amorphous Ga-Zn oxide (Ga:Zn = 5:1), Ga atom (neighbours O at 1.82, 1.84, 1.86 and 1.89 Å; nearest metal Ga at 2.84 Å; 2.54 Å from the defect) at interstitial H (charge 0; as H on metal; nearest metals Ga at 2.0 Å, Ga at 2.1 Å, Ga at 2.3 Å, Ga at 2.5 Å and Ga at 3.0 Å) by DFT (r2SCAN) (remark: a learned potential made the glass; this form is never the stable one in HSE06) → s-orbital spin population in the atom's PAW sphere -0.002 electrons, p-orbital spin population in the atom's PAW sphere -0.004 electrons, d-orbital spin population in the atom's PAW sphere -0.001 electrons
amorphous indium gallium zinc oxide with an atomic ratio of In:Ga:Zn = 1:1:2, Zn atom (neighbours O at 1.87, 1.90 and 1.93 Å; nearest metal Ga at 2.86 Å; 1.94 Å from the defect) at an O vacancy (charge +1; the missing O was bonded to 2 In and 2 Zn; nearest metals Zn at 1.9 Å, In at 2.0 Å, In at 2.5 Å, Zn at 3.0 Å and Ga at 3.4 Å) by HSE06 on r2SCAN geometries (remark: a learned potential made the glass; this form is never the stable one in HSE06) → s-orbital spin population in the atom's PAW sphere 0.007 electrons, p-orbital spin population in the atom's PAW sphere 0.024 electrons, d-orbital spin population in the atom's PAW sphere 0.011 electrons
amorphous gallium zinc oxide with an atomic Ga:Zn ratio of 1:5, Ga atom (neighbours O at 1.80, 1.83, 1.84 and 1.89 Å; nearest metal Zn at 2.69 Å; 7.51 Å from the defect) at an O vacancy holding one H (charge 0; as H on metal; the missing O was bonded to 1 Ga and 3 Zn; nearest metals Ga at 1.7 Å, Zn at 2.2 Å, Zn at 2.3 Å, Zn at 2.7 Å and Zn at 3.3 Å) by HSE06 on r2SCAN geometries (remark: a learned potential made the glass; it may ionize in a larger cell; this form is never the stable one in HSE06) → s-orbital spin population in the atom's PAW sphere 0.002 electrons, p-orbital spin population in the atom's PAW sphere 0.003 electrons, d-orbital spin population in the atom's PAW sphere 0.000 electrons
amorphous indium gallium zinc oxide with an atomic ratio of In:Ga:Zn = 1:3:6, In atom (neighbours O at 2.17, 2.17, 2.19, 2.21, 2.21 and 2.25 Å; nearest metal Zn at 2.96 Å; 7.25 Å from the defect) at an O vacancy (charge +1; the missing O was bonded to 2 Ga and 1 Zn; nearest metals Ga at 1.8 Å, Zn at 2.2 Å, Ga at 2.3 Å, Zn at 3.1 Å and Ga at 3.1 Å) by HSE06 on r2SCAN geometries (remark: a learned potential made the glass; it may ionize in a larger cell; this form is never the stable one in HSE06) → s-orbital spin population in the atom's PAW sphere 0.001 electrons, p-orbital spin population in the atom's PAW sphere 0.000 electrons, d-orbital spin population in the atom's PAW sphere 0.000 electrons
amorphous indium gallium zinc oxide with an atomic ratio of In:Ga:Zn = 2:3:1, Zn atom (neighbours O at 1.88, 1.91, 2.09 and 2.18 Å; nearest metal Ga at 2.90 Å; 5.64 Å from the defect) at an O vacancy holding one H (charge 0; as H on metal; the missing O was bonded to 1 In and 2 Ga; nearest metals In at 2.0 Å, Zn at 2.2 Å, In at 3.1 Å, Ga at 3.2 Å and Ga at 3.2 Å) by HSE06 on r2SCAN geometries (remark: a learned potential made the glass; this form is never the stable one in HSE06) → s-orbital spin population in the atom's PAW sphere 0.008 electrons, p-orbital spin population in the atom's PAW sphere 0.021 electrons, d-orbital spin population in the atom's PAW sphere 0.025 electrons
melt-quenched amorphous InGaZnO₄ (quench rate 3 K/ps), H atom (neighbours Zn at 1.74 Å (which has 4 O), In at 2.45 Å (5 O); nearest O at 2.28 and 2.50 Å) with the most spin in its sphere at interstitial H (charge 0; as H on metal; nearest metals Zn at 1.7 Å, In at 2.4 Å, Ga at 2.5 Å, Ga at 2.6 Å and In at 3.0 Å) by LAK on r2SCAN geometries (remark: a learned potential made the glass; this form is never the stable one in HSE06) → s-orbital spin population in the atom's PAW sphere 0.249 electrons
amorphous gallium zinc oxide with an atomic Ga:Zn ratio of 1:1, Zn atom (neighbours O at 1.95, 2.00, 2.07 and 2.14 Å; nearest metal Ga at 2.98 Å; 4.01 Å from the defect) at an O vacancy (charge +1; the missing O was bonded to 2 Ga and 1 Zn; nearest metals Ga at 1.5 Å, Ga at 2.0 Å, Zn at 2.1 Å, Ga at 3.3 Å and Ga at 3.4 Å) by DFT (r2SCAN) (remark: a learned potential made the glass; this form is never the stable one in HSE06) → s-orbital spin population in the atom's PAW sphere 0.003 electrons, p-orbital spin population in the atom's PAW sphere 0.002 electrons, d-orbital spin population in the atom's PAW sphere 0.002 electrons
amorphous indium gallium zinc oxide with an atomic ratio of In:Ga:Zn = 1:4:1, Zn atom (neighbours O at 1.92, 1.94, 2.03 and 2.40 Å; nearest metal Ga at 2.94 Å; 2.0 Å from the defect) at an O vacancy (charge +1; the missing O was bonded to 1 In, 2 Ga and 1 Zn; nearest metals Ga at 1.7 Å, Zn at 2.0 Å, Ga at 2.3 Å, In at 2.4 Å and Ga at 3.5 Å) by LAK on r2SCAN geometries (remark: a learned potential made the glass; this form is never the stable one in HSE06) → s-orbital spin population in the atom's PAW sphere 0.015 electrons, p-orbital spin population in the atom's PAW sphere 0.031 electrons, d-orbital spin population in the atom's PAW sphere 0.017 electrons
amorphous Ga2O3, O atom (neighbours Ga at 1.81 Å (which has 4 O), Ga at 1.87 Å (5 O), Ga at 2.01 Å (5 O); 2.74 Å from the defect) at an O vacancy holding one H (charge 0; as H on metal; the missing O was bonded to 2 Ga; nearest metals Ga at 1.2 Å, Ga at 2.2 Å, Ga at 3.2 Å, Ga at 3.5 Å and Ga at 3.5 Å) by LAK on r2SCAN geometries (remark: a learned potential made the glass; this form is never the stable one in HSE06) → s-orbital spin population in the atom's PAW sphere 0.004 electrons, p-orbital spin population in the atom's PAW sphere 0.033 electrons
amorphous indium gallium zinc oxide with an atomic ratio of In:Ga:Zn = 2:1:1, O atom (neighbours Zn at 1.97 Å (which has 4 O), In at 2.15 Å (4 O), In at 2.16 Å (5 O), In at 2.44 Å (6 O); 2.57 Å from the defect) at interstitial H (charge 0; as H on metal; nearest metals Zn at 1.8 Å, Zn at 1.9 Å, In at 2.0 Å, Zn at 2.4 Å and Ga at 3.2 Å) by DFT (r2SCAN) (remark: a learned potential made the glass; this form is never the stable one in HSE06) → s-orbital spin population in the atom's PAW sphere 0.003 electrons, p-orbital spin population in the atom's PAW sphere 0.078 electrons
amorphous indium gallium oxide with an atomic In:Ga ratio of 1:5, H atom (neighbours Ga at 2.18 Å (which has 4 O); nearest O at 2.31 and 2.44 Å) with the most spin in its sphere at interstitial H (charge 0; as H on metal; nearest metals Ga at 2.2 Å, In at 2.8 Å, Ga at 2.8 Å, Ga at 3.0 Å and Ga at 3.1 Å) by HSE06 on r2SCAN geometries (remark: a learned potential made the glass; the structure isn't a minimum in HSE06; this form is never the stable one in HSE06) → s-orbital spin population in the atom's PAW sphere 0.345 electrons
amorphous indium gallium zinc oxide with an atomic ratio of In:Ga:Zn = 4:2:3, O atom (neighbours Zn at 1.97 Å (which has 4 O), Zn at 1.99 Å (4 O), In at 2.16 Å (6 O), In at 2.24 Å (6 O); H at 2.16 Å; 2.16 Å from the defect) at interstitial H (charge 0; as H on metal; nearest metals Zn at 1.8 Å, Ga at 2.6 Å, Zn at 2.8 Å, In at 2.8 Å and In at 3.1 Å) by HSE06 on r2SCAN geometries (remark: a learned potential made the glass; the structure isn't a minimum in HSE06; this form is never the stable one in HSE06) → s-orbital spin population in the atom's PAW sphere 0.009 electrons, p-orbital spin population in the atom's PAW sphere 0.128 electrons
amorphous indium gallium zinc oxide with an atomic ratio of In:Ga:Zn = 1:3:2, O atom (neighbours Ga at 1.80 Å (which has 3 O), Zn at 1.94 Å (4 O), Zn at 2.01 Å (4 O); 1.85 Å from the defect) at an O vacancy (charge +1; the missing O was bonded to 2 Ga and 1 Zn; nearest metals Ga at 1.6 Å, Ga at 1.9 Å, Zn at 2.1 Å, Zn at 3.8 Å and Ga at 3.8 Å) by DFT (r2SCAN) (remark: a learned potential made the glass; this form is never the stable one in HSE06) → s-orbital spin population in the atom's PAW sphere 0.006 electrons, p-orbital spin population in the atom's PAW sphere 0.066 electrons
amorphous indium zinc oxide with an atomic In:Zn ratio of 1:2, O atom (neighbours Zn at 1.98 Å (which has 4 O), Zn at 2.01 Å (4 O), In at 2.15 Å (5 O), In at 2.33 Å (4 O); 3.18 Å from the defect) at an O vacancy (charge +1; the missing O was bonded to 1 In and 3 Zn; nearest metals Zn at 1.9 Å, Zn at 2.5 Å, In at 2.5 Å, Zn at 2.7 Å and Zn at 3.0 Å) by HSE06 on r2SCAN geometries (remark: a learned potential made the glass; this form is never the stable one in HSE06) → s-orbital spin population in the atom's PAW sphere 0.011 electrons, p-orbital spin population in the atom's PAW sphere 0.095 electrons
amorphous indium gallium zinc oxide with an atomic ratio of In:Ga:Zn = 1:2:1, In atom (neighbours O at 2.13, 2.13, 2.21, 2.21, 2.27 and 2.32 Å; nearest metal Ga at 3.04 Å; 3.41 Å from the defect) at an O vacancy (charge +1; the missing O was bonded to 1 In, 1 Ga and 1 Zn; nearest metals Ga at 1.9 Å, Zn at 2.0 Å, In at 2.6 Å, In at 3.1 Å and Ga at 3.4 Å) by LAK on r2SCAN geometries (remark: a learned potential made the glass; this form is never the stable one in HSE06) → s-orbital spin population in the atom's PAW sphere 0.002 electrons, p-orbital spin population in the atom's PAW sphere -0.001 electrons, d-orbital spin population in the atom's PAW sphere 0.000 electrons
amorphous Ga-Zn oxide (Ga:Zn = 1:2), Zn atom (neighbours O at 1.92, 1.97, 2.04 and 2.05 Å; nearest metal Zn at 2.87 Å; 4.65 Å from the defect) at an O vacancy (charge +1; the missing O was bonded to 2 Ga and 2 Zn; nearest metals Zn at 1.7 Å, Ga at 1.8 Å, Ga at 2.2 Å, Zn at 2.9 Å and Ga at 3.6 Å) by LAK on r2SCAN geometries (remark: a learned potential made the glass; this form is never the stable one in HSE06) → s-orbital spin population in the atom's PAW sphere 0.003 electrons, p-orbital spin population in the atom's PAW sphere 0.003 electrons, d-orbital spin population in the atom's PAW sphere 0.001 electrons
amorphous indium gallium zinc oxide with an atomic ratio of In:Ga:Zn = 3:1:1, O atom (neighbours Zn at 2.03 Å (which has 4 O), Ga at 2.14 Å (4 O), In at 2.20 Å (4 O), In at 2.26 Å (6 O); 2.7 Å from the defect) at an O vacancy (charge +1; the missing O was bonded to 2 In and 1 Ga; nearest metals Ga at 1.8 Å, In at 2.0 Å, In at 2.9 Å, In at 3.3 Å and Zn at 3.3 Å) by DFT (r2SCAN) (remark: a learned potential made the glass; this form is never the stable one in HSE06) → s-orbital spin population in the atom's PAW sphere 0.018 electrons, p-orbital spin population in the atom's PAW sphere 0.103 electrons
amorphous indium gallium zinc oxide with an atomic ratio of In:Ga:Zn = 5:1:6, In atom (neighbours O at 2.05, 2.06, 2.08 and 2.11 Å; nearest metal Zn at 3.23 Å; 2.56 Å from the defect) at an O vacancy holding two H (charge +1; as two H on metals; the missing O was bonded to 2 In and 1 Ga; nearest metals Ga at 1.7 Å, In at 2.1 Å, Zn at 3.1 Å, In at 3.3 Å and Zn at 3.3 Å) by DFT (r2SCAN) (remark: a learned potential made the glass; the structure isn't a minimum in HSE06; this form is never the stable one in HSE06) → s-orbital spin population in the atom's PAW sphere -0.002 electrons, p-orbital spin population in the atom's PAW sphere -0.002 electrons, d-orbital spin population in the atom's PAW sphere 0.001 electrons
amorphous In-Ga-Zn oxide (In:Ga:Zn = 2:1:2), In atom (neighbours O at 2.06, 2.16, 2.17, 2.26, 2.32 and 2.55 Å; nearest metal Zn at 3.23 Å; 5.55 Å from the defect) at an O vacancy (charge +1; the missing O was bonded to 1 In, 1 Ga and 1 Zn; nearest metals In at 2.1 Å, Zn at 2.2 Å, Ga at 2.5 Å, Zn at 3.4 Å and Zn at 3.5 Å) by LAK on r2SCAN geometries (remark: a learned potential made the glass; it may ionize in a larger cell; this form is never the stable one in HSE06) → s-orbital spin population in the atom's PAW sphere 0.003 electrons, p-orbital spin population in the atom's PAW sphere 0.001 electrons, d-orbital spin population in the atom's PAW sphere 0.001 electrons
amorphous indium zinc oxide with an atomic In:Zn ratio of 1:3, O atom (neighbours Zn at 1.91 Å (which has 4 O), Zn at 1.92 Å (3 O), Zn at 1.98 Å (4 O), Zn at 2.03 Å (4 O); 2.33 Å from the defect) with the most spin in its sphere at an O vacancy holding two H (charge +1; as two H on metals; the missing O was bonded to 1 In and 3 Zn; nearest metals In at 1.9 Å, Zn at 2.1 Å, Zn at 2.2 Å, Zn at 2.4 Å and In at 3.3 Å) by HSE06 on r2SCAN geometries (remark: a learned potential made the glass; the structure isn't a minimum in HSE06; this form is never the stable one in HSE06) → s-orbital spin population in the atom's PAW sphere 0.006 electrons, p-orbital spin population in the atom's PAW sphere 0.239 electrons
amorphous indium gallium oxide with an atomic In:Ga ratio of 1:2, In atom (neighbours O at 2.04, 2.07, 2.07 and 2.13 Å; nearest metal Ga at 3.23 Å; 4.82 Å from the defect) at an O vacancy holding two H (charge +1; as two H on metals; the missing O was bonded to 1 In and 2 Ga; nearest metals Ga at 1.8 Å, In at 2.4 Å, In at 3.1 Å, Ga at 3.3 Å and Ga at 3.4 Å) by LAK on r2SCAN geometries (remark: a learned potential made the glass; this form is never the stable one in HSE06) → s-orbital spin population in the atom's PAW sphere 0.001 electrons, p-orbital spin population in the atom's PAW sphere 0.001 electrons, d-orbital spin population in the atom's PAW sphere 0.000 electrons
amorphous In-Zn oxide (In:Zn = 1:1), H atom (neighbours Zn at 1.70 Å (which has 5 O), In at 2.07 Å (4 O), In at 2.43 Å (5 O); nearest O at 2.40 and 2.41 Å) with the most spin in its sphere at interstitial H (charge 0; as H on metal; nearest metals Zn at 1.7 Å, In at 2.1 Å, In at 2.4 Å, In at 3.0 Å and In at 3.3 Å) by LAK on r2SCAN geometries (remark: a learned potential made the glass; the structure isn't a minimum in HSE06; this form is never the stable one in HSE06) → s-orbital spin population in the atom's PAW sphere 0.152 electrons